Calculated properties

PtZrSSe3, In_Zr in a sheet, 1 of 6 replaced; BLYP (remark: doubtful: it includes the strain energy of another functional's geometry); ΔE_sub 3.79 eV
Ca2Nb2O7 (Fd-3m), Ba substituting for Nb, 1 in 8; r2SCAN+D3(BJ) (remark: doubtful: it includes the strain energy of another functional's geometry); ΔE_sub 8.05 eV
La2Rh3Ge (lanthanum rhodium germanide) (R-3m), As_Ge, 1 of 4 replaced; DFT-HSE06; ΔE_sub -0.24 eV
SrPtAs (I41md), K substituting for Sr, 1 in 10; DFT-r2SCAN; ΔE_sub 2.14 eV